First-principles data

Formula  Symmetry  System  experiment  Method  Remark  Result
tetragonal Sb2CrO2S3  I4/mmm  (110)-layered antiferromagnetic order  -  PBEsol  -  crystallographic density Dx 5.647 g/cm^3; mean nearest-neighbour (NN) spacing 2.279 angstrom
V2Cu5Pd  P-4m2  -  -  PBEsol  -  crystallographic density Dx 8.936 g/cm^3; mean nearest-neighbour (NN) spacing 2.520 angstrom; lattice parameter a 3.756 angstrom; c lattice constant 6.930 angstrom; average distance from the Pd site to its 8 nearest neighbors 2.612 angstrom
triclinic C6H5ClN2  P-1  6 GPa  -  r²SCAN+D3(BJ)  -  crystallographic density Dx 1.893 g/cm^3; mean nearest-neighbour (NN) spacing 1.168 angstrom; shortest N nearest-neighbour distance 1.051 angstrom; maximum first-shell N–neighbour separation r_max 1.152 angstrom; volume change -22.09 %
Sn2SSeTe2  C2  C2 order with 50% unlike pairs  -  PBEsol  -  crystallographic density Dx 5.497 g/cm^3; mean nearest-neighbour (NN) spacing 2.616 angstrom; lattice parameter a 9.460 angstrom; cell parameter along the b axis 12.61 angstrom; c lattice constant 12.95 angstrom; conventional unit cell angle β 109.2 degrees
trigonal CoIr2In3  P-3m1  -  -  PBEsol  -  crystallographic density Dx 13.57 g/cm^3; mean nearest-neighbour (NN) spacing 2.727 angstrom; lattice parameter a 4.492 angstrom; c lattice constant 5.518 angstrom; average distance from the Ir site to its 14 nearest neighbors 2.939 angstrom
orthorhombic CrPd3Rh5  Imm2  -  -  r2SCAN  doubtful  crystallographic density Dx 11.56 g/cm^3; mean nearest-neighbour (NN) spacing 2.676 angstrom; lattice parameter a 3.818 angstrom; cell parameter along the b axis 8.160 angstrom; c lattice constant 8.167 angstrom; average distance from the Cr site to its 12 nearest neighbors 2.703 angstrom
monoclinic CdZnSiO4  P2/m  -  -  r2SCAN  -  crystallographic density Dx 6.398 g/cm^3; mean nearest-neighbour (NN) spacing 1.894 angstrom; lattice parameter a 5.194 angstrom; cell parameter along the b axis 2.831 angstrom; c lattice constant 9.530 angstrom; conventional unit cell angle β 91.62 degrees
hexagonal NaScO2  P6_3/mmc  -  -  PBEsol  -  crystallographic density Dx 3.542 g/cm^3; mean nearest-neighbour (NN) spacing 2.204 angstrom; lattice parameter a 3.144 angstrom; c lattice constant 10.95 angstrom; average distance from the O site to its 6 nearest neighbors 2.283 angstrom
triclinic C22H15Br2O6P  P1  -  -  rVV10  -  crystallographic density Dx 1.799 g/cm^3; mean nearest-neighbour (NN) spacing 1.209 angstrom; lattice parameter a 7.895 angstrom; cell parameter along the b axis 8.303 angstrom; c lattice constant 9.481 angstrom; average first-shell bond length around the Br site 1.963 angstrom
orthorhombic BaCd2Pd  Cmcm  -  -  r2SCAN  -  crystallographic density Dx 7.378 g/cm^3; mean nearest-neighbour (NN) spacing 2.912 angstrom; lattice parameter a 4.524 angstrom; cell parameter along the b axis 11.29 angstrom; c lattice constant 8.261 angstrom; average distance from the Cd site to its 6 nearest neighbors 3.010 angstrom
orthorhombic ScSbTe3  Cmc2_1  -  -  r²SCAN+D3(BJ)  -  crystallographic density Dx 5.643 g/cm^3; mean nearest-neighbour (NN) spacing 2.917 angstrom; lattice parameter a 4.168 angstrom; cell parameter along the b axis 21.17 angstrom; c lattice constant 7.329 angstrom; average distance from the Sb site to its 4 nearest neighbors 2.979 angstrom
LuGaH4F2  I4/mmm  -  -  HSE06  -  crystallographic density Dx 4.072 g/cm^3; mean nearest-neighbour (NN) spacing 1.822 angstrom; lattice parameter a 5.317 angstrom; c lattice constant 8.270 angstrom; average distance from the Ga site to its 6 nearest neighbors 1.802 angstrom
monoclinic Ru6Al2GaB6  C2/m  -  -  PBEsol  -  crystallographic density Dx 8.419 g/cm^3; mean nearest-neighbour (NN) spacing 2.125 angstrom; lattice parameter a 6.300 angstrom; cell parameter along the b axis 12.80 angstrom; c lattice constant 4.044 angstrom; conventional unit cell angle β 106.0 degrees
cubic Ta7Ni  Im-3m  +1.5% (110) biaxial strain  -  r2SCAN  -  crystallographic density Dx 15.92 g/cm^3; mean nearest-neighbour (NN) spacing 2.791 angstrom; shortest Ta nearest-neighbour distance 2.791 angstrom; maximum first-shell Ta–neighbour separation r_max 2.852 angstrom; lattice strain Δd/d0 of the (110) planes -1.816 %
monoclinic Au4AgBi  C2/m  -  -  r2SCAN  -  crystallographic density Dx 15.56 g/cm^3; mean nearest-neighbour (NN) spacing 2.888 angstrom; lattice parameter a 4.982 angstrom; cell parameter along the b axis 10.04 angstrom; c lattice constant 4.843 angstrom; conventional unit cell angle β 103.3 degrees
monoclinic Y2Ge2O7  C2/c  -  -  r2SCAN  -  crystallographic density Dx 4.673 g/cm^3; mean nearest-neighbour (NN) spacing 1.841 angstrom; lattice parameter a 6.997 angstrom; cell parameter along the b axis 9.118 angstrom; c lattice constant 9.902 angstrom; conventional unit cell angle β 101.8 degrees
rhombohedral SrMg2As2O8  R-3  -  -  HSE06  -  crystallographic density Dx 4.263 g/cm^3; mean nearest-neighbour (NN) spacing 1.837 angstrom; lattice parameter a 4.984 angstrom; c lattice constant 22.49 angstrom; average distance from the Sr site to its 12 nearest neighbors 2.968 angstrom
tetragonal Ba4Cu8SnBiAs6  I-42m  -  -  r2SCAN  -  crystallographic density Dx 7.246 g/cm^3; mean nearest-neighbour (NN) spacing 2.708 angstrom; lattice parameter a 6.339 angstrom; c lattice constant 20.93 angstrom; average first-shell bond length around the Cu site 2.614 angstrom
monoclinic C2H9N4O4Sb  Cc  -  -  HSE06+D3  -  crystallographic density Dx 2.371 g/cm^3; mean nearest-neighbour (NN) spacing 1.126 angstrom; lattice parameter a 6.579 angstrom; cell parameter along the b axis 7.011 angstrom; c lattice constant 16.80 angstrom; conventional unit cell angle β 96.56 degrees
monoclinic C2H6Hg  P2_1/c  -  -  HSE06+D3  -  crystallographic density Dx 3.787 g/cm^3; mean nearest-neighbour (NN) spacing 1.204 angstrom; lattice parameter a 7.443 angstrom; cell parameter along the b axis 7.900 angstrom; conventional unit cell angle β 118.5 degrees; average distance from the Hg site to its 2 nearest neighbors 2.106 angstrom
monoclinic Hg5ZnS4TeSe  Pm  -  -  r2SCAN  -  crystallographic density Dx 7.206 g/cm^3; mean nearest-neighbour (NN) spacing 2.537 angstrom; lattice parameter a 6.012 angstrom; cell parameter along the b axis 4.213 angstrom; c lattice constant 12.77 angstrom; conventional unit cell angle β 90.28 degrees
Ga4Al2N5Sb  Cm  -  -  r2SCAN  -  crystallographic density Dx 5.337 g/cm^3; mean nearest-neighbour (NN) spacing 1.970 angstrom; lattice parameter a 12.15 angstrom; cell parameter along the b axis 3.193 angstrom; c lattice constant 8.555 angstrom; conventional unit cell angle β 100.2 degrees
Ni6InSn2  C2/m  -  -  PBEsol  -  crystallographic density Dx 9.497 g/cm^3; mean nearest-neighbour (NN) spacing 2.493 angstrom; lattice parameter a 8.686 angstrom; cell parameter along the b axis 4.021 angstrom; c lattice constant 7.697 angstrom; conventional unit cell angle β 113.6 degrees
KAgTlAlS4  I-4  -  -  HSE06  -  crystallographic density Dx 3.991 g/cm^3; mean nearest-neighbour (NN) spacing 2.444 angstrom; lattice parameter a 6.274 angstrom; c lattice constant 10.71 angstrom; average distance from the K site to its 4 nearest neighbors 2.978 angstrom
monoclinic RuIrAg3Al5  Cm  -  -  r2SCAN  -  crystallographic density Dx 7.460 g/cm^3; mean nearest-neighbour (NN) spacing 2.569 angstrom; lattice parameter a 12.77 angstrom; cell parameter along the b axis 4.189 angstrom; c lattice constant 7.420 angstrom; conventional unit cell angle β 122.5 degrees
tetragonal ScGaH4F2  I4/mmm  -  -  PBEsol  -  crystallographic density Dx 2.450 g/cm^3; mean nearest-neighbour (NN) spacing 1.774 angstrom; lattice parameter a 5.148 angstrom; c lattice constant 8.015 angstrom; average distance from the Sc site to its 6 nearest neighbors 1.962 angstrom
tetragonal NaNbWO6  P-42_1m  -  -  HSE06  -  crystallographic density Dx 5.872 g/cm^3; mean nearest-neighbour (NN) spacing 1.903 angstrom; lattice parameter a 4.738 angstrom; c lattice constant 9.971 angstrom; average distance from the Na site to its 6 nearest neighbors 2.422 angstrom
trigonal SrCuO6I  P-31c  -  -  r2SCAN  -  crystallographic density Dx 5.043 g/cm^3; mean nearest-neighbour (NN) spacing 1.964 angstrom; lattice parameter a 5.145 angstrom; c lattice constant 10.75 angstrom
orthorhombic K2SnHfSe4  Imma  -  -  r2SCAN  -  crystallographic density Dx 5.140 g/cm^3; mean nearest-neighbour (NN) spacing 2.869 angstrom; lattice parameter a 8.205 angstrom; cell parameter along the b axis 8.963 angstrom; c lattice constant 12.15 angstrom
Co4AsP3O4  Cm  -  -  r2SCAN  -  crystallographic density Dx 5.927 g/cm^3; mean nearest-neighbour (NN) spacing 1.806 angstrom; lattice parameter a 8.379 angstrom; cell parameter along the b axis 6.242 angstrom; c lattice constant 6.526 angstrom; conventional unit cell angle β 129.9 degrees
monoclinic Lu2C2N4O  C2/c  -  -  r2SCAN  -  crystallographic density Dx 7.301 g/cm^3; mean nearest-neighbour (NN) spacing 1.565 angstrom; lattice parameter a 12.62 angstrom; cell parameter along the b axis 5.762 angstrom; c lattice constant 5.747 angstrom; conventional unit cell angle β 103.8 degrees
rhombohedral PbSn4S5  R-3m  -  PbSn4S5 (montesite): density = 5.66 g/cm³ (natural, massive; species status uncertain)  r2SCAN  -  crystallographic density Dx 5.609 g/cm^3; mean nearest-neighbour (NN) spacing 2.913 angstrom; lattice parameter a 4.131 angstrom; c lattice constant 50.62 angstrom; average distance from the S site to its 6 nearest neighbors 2.922 angstrom